According to r2SCAN+rVV10, Cu6HfTaTe7I (space group R3m) has a shallow-acceptor binding energy (hydrogenic effective-mass model) of 83.1 meV, an effective acceptor Bohr radius a<sub>A</sub> of 10.1 Å and a static dielectric constant for point-charge screening of 8.6.